formula & space group & functional & remark & ratio of bulk to shear moduli (K/G) & compressional wave velocity [km/s] & transverse speed of sound [km/s] & Debye velocity [km/s] & Debye temperature θ$_{D}$ [K] & lower limit of lattice thermal conductivity [W/(m·K)] \\
\hline
Ta3Ni4 & I4/mmm & r2SCAN & metallic, and in good metals electrons carry most of the heat & 2.56 & 5.10 & 2.59 & 2.90 & 361 & 1.0 \\
hexagonal Pt$_{2}$InSn$_{2}$ & P6$_{3}$/mmc & r2SCAN & metallic, and in good metals electrons carry most of the heat & 3.07 & 3.85 & 1.84 & 2.06 & 221 & 0.54 \\
tetragonal Ti$_{5}$SiB$_{2}$ & I4/mcm & r2SCAN & metallic, and in good metals electrons carry most of the heat & 1.56 & 8.21 & 4.83 & 5.35 & 671 & 1.8 \\
tetragonal La$_{2}$ZrIr$_{4}$Ga$_{3}$ & P$\bar{4}$m2 & r2SCAN & metallic, and in good metals electrons carry most of the heat & 3.70 & 4.05 & 1.80 & 2.04 & 224 & 0.58 \\
Rb3CrF6 & Fm-3m & r2SCAN+U & - & 4.40 & 3.70 & 1.54 & 1.75 & 197 & 0.54 \\
hexagonal La$_{2}$PdAgGe$_{2}$ & P$\bar{6}$m2 & r2SCAN & metallic, and in good metals electrons carry most of the heat & 2.41 & 4.17 & 2.15 & 2.41 & 250 & 0.57 \\
hexagonal Zr$_{3}$PdAl$_{3}$Ge$_{2}$ & P$\bar{6}$2m & r2SCAN & metallic, and in good metals electrons carry most of the heat & 2.77 & 5.50 & 2.71 & 3.05 & 350 & 0.90 \\
rhombohedral Mn$_{17}$S$_{18}$ & R$\bar{3}$m & r2SCAN & metallic, and in good metals electrons carry most of the heat & 2.83 & 5.08 & 2.49 & 2.79 & 322 & 0.84 \\